{"formula": "IrPTe", "sg": "P2_13", "case": "temperature: 600, bands: hse06, doping: 21", "xc": "Boltzmann transport at a constant relaxation time (r2SCAN's bands fitted to HSE06's, with spin-orbit coupling)", "thermopower at 600 K for electron doping of 10²¹ cm⁻³ within the constant scattering time approximation [μV/K]": -59, "conductivity mass for n-type doping of 10²¹ cm⁻³ at 600 K [m_e]": 1.18, "N_v*K* at 600 K for an electron density of 10²¹ cm⁻³": 0.8, "maximum n-type power factor at 600 K (τ = 10 fs) [μW/(cm K²)]": 8.4, "n-type PF_max (best axis, 600 K, τ = 10 fs) [μW/(cm K²)]": 8.4, "n-type PF_best/PF_worst at 600 K and the optimal doping for the best axis": 1.0}
{"formula": "Zr2FeNiSb2", "sg": "I-42d", "case": "temperature: 600, doping: 21", "xc": "a constant relaxation time in r2SCAN with spin-orbit coupling", "thermopower at 600 K for electron doping of 10²¹ cm⁻³ within the constant scattering time approximation [μV/K]": -92, "thermoelectric power for 10²¹ holes/cm³ at 600 K assuming a constant relaxation time [μV/K]": 208}
{"formula": "BaSrO2", "sg": "R-3m", "case": "temperature: 600, bands: hse06, doping: 21", "xc": "Boltzmann transport at a constant relaxation time (r2SCAN's bands fitted to HSE06's, with spin-orbit coupling)", "thermopower at 600 K for electron doping of 10²¹ cm⁻³ within the constant scattering time approximation [μV/K]": -71, "conductivity mass for n-type doping of 10²¹ cm⁻³ at 600 K [m_e]": 0.55, "N_v*K* at 600 K for an electron density of 10²¹ cm⁻³": 3.3, "maximum n-type power factor at 600 K (τ = 10 fs) [μW/(cm K²)]": 30.0, "n-type PF_max (best axis, 600 K, τ = 10 fs) [μW/(cm K²)]": 31.3, "n-type PF_best/PF_worst at 600 K and the optimal doping for the best axis": 1.1}
{"formula": "Ba3PbTe4", "sg": "Pmmm", "case": "temperature: 600, bands: hse06, doping: 21", "xc": "Boltzmann transport at a constant relaxation time (r2SCAN's bands fitted to HSE06's, with spin-orbit coupling)", "thermopower at 600 K for electron doping of 10²¹ cm⁻³ within the constant scattering time approximation [μV/K]": -30, "conductivity mass for n-type doping of 10²¹ cm⁻³ at 600 K [m_e]": 0.38, "N_v*K* at 600 K for an electron density of 10²¹ cm⁻³": 1.5, "maximum n-type power factor at 600 K (τ = 10 fs) [μW/(cm K²)]": 48.0, "n-type PF_max (best axis, 600 K, τ = 10 fs) [μW/(cm K²)]": 139.6, "n-type PF_best/PF_worst at 600 K and the optimal doping for the best axis": 91.4}
{"formula": "CsTlCl2", "sg": "Fm-3m", "case": "temperature: 600, bands: hse06, doping: 21", "xc": "Boltzmann transport at a constant relaxation time (r2SCAN's bands fitted to HSE06's, with spin-orbit coupling)", "thermopower at 600 K for electron doping of 10²¹ cm⁻³ within the constant scattering time approximation [μV/K]": -115, "conductivity mass for n-type doping of 10²¹ cm⁻³ at 600 K [m_e]": 1.20, "N_v*K* at 600 K for an electron density of 10²¹ cm⁻³": 2.4, "maximum n-type power factor at 600 K (τ = 10 fs) [μW/(cm K²)]": 35.7, "n-type PF_max (best axis, 600 K, τ = 10 fs) [μW/(cm K²)]": 35.7, "n-type PF_best/PF_worst at 600 K and the optimal doping for the best axis": 1.0}
{"formula": "CoGeTe", "sg": "Pbca", "case": "temperature: 600, doping: 21", "xc": "a constant relaxation time in r2SCAN with spin-orbit coupling", "thermopower at 600 K for electron doping of 10²¹ cm⁻³ within the constant scattering time approximation [μV/K]": -76, "thermoelectric power for 10²¹ holes/cm³ at 600 K assuming a constant relaxation time [μV/K]": 100}
{"formula": "Tl9BiTe6", "sg": "I4/m", "case": "temperature: 600, bands: hse06, doping: 21", "xc": "Boltzmann transport at a constant relaxation time (r2SCAN's bands fitted to HSE06's, with spin-orbit coupling)", "thermopower at 600 K for electron doping of 10²¹ cm⁻³ within the constant scattering time approximation [μV/K]": -59, "conductivity mass for n-type doping of 10²¹ cm⁻³ at 600 K [m_e]": 0.62, "N_v*K* at 600 K for an electron density of 10²¹ cm⁻³": 2.1, "maximum n-type power factor at 600 K (τ = 10 fs) [μW/(cm K²)]": 22.7, "n-type PF_max (best axis, 600 K, τ = 10 fs) [μW/(cm K²)]": 26.8, "n-type PF_best/PF_worst at 600 K and the optimal doping for the best axis": 1.3}
{"formula": "Cs4AgCl3", "sg": "Pm-3m", "case": "temperature: 600, bands: hse06, doping: 21", "xc": "Boltzmann transport at a constant relaxation time (r2SCAN's bands fitted to HSE06's, with spin-orbit coupling)", "thermopower at 600 K for electron doping of 10²¹ cm⁻³ within the constant scattering time approximation [μV/K]": -154, "conductivity mass for n-type doping of 10²¹ cm⁻³ at 600 K [m_e]": 0.99, "N_v*K* at 600 K for an electron density of 10²¹ cm⁻³": 5.7, "maximum n-type power factor at 600 K (τ = 10 fs) [μW/(cm K²)]": 67.6, "n-type PF_max (best axis, 600 K, τ = 10 fs) [μW/(cm K²)]": 67.6, "n-type PF_best/PF_worst at 600 K and the optimal doping for the best axis": 1.0}